Compound  Symmetry  Case  lab value  Functional  Remark  Result
clausthalite (PbSe)  -  -  a = 6.124 Å (halite, 298 K), density 8.26 g/cm³ (rock salt)  DFT (PBE)  -  length of lattice vector a 6.218 Å; density 7.906 g/cm³; mean nearest-neighbour distance 3.109 Å; avg. distance from Se to its 6 NNs 3.109 Å
Sb4 Se1 Te5  C2/m, no. 12  free-standing 2D crystal, layer count 1  -  PBE+D3(BJ)  -  ΔH_f -0.06 eV per atom
LiCoSc2  Fm-3m  neutral Li-on-Sc antisite, 32-atom cell, from the pure elements  -  r2SCAN+rVV10  -  E_form 1.32 eV
Mg1 O1  -  (110) face, 16.4 Å thick layer  -  DFT (PBEsol)  -  mean nearest-neighbour distance 2.068 Å; geometric slab thickness excluding atomic radii 14.81 Å; shortest nearest-neighbor distance 2.007 Å
AgCuNiSn  F-43m  -  -  r2SCAN meta-GGA  -  bulk modulus B_0 132 GPa
C1 N1 Ti2  R-3m, no. 166  (11-20) face, 7.5 Å thick layer  -  WC  doubtful: it includes the strain energy of another functional's geometry  γ_surf 3.57 J m-2
S4 Sn1 Ti1  -  thin film exposing the (110) face, approximately 8 Å thick, indexed in the ordered unit cell, with Te on the outermost S sites  -  DFT (PBEsol)  doubtful: the gap is so narrow that the bands may be crossed or inverted  calculated min. direct gap 0.102 eV
Al4 As3 In2 P2 Sb1  Cm, no. 8  -  -  DFT (PBEsol)  -  CBM effective mass 0.10 m₀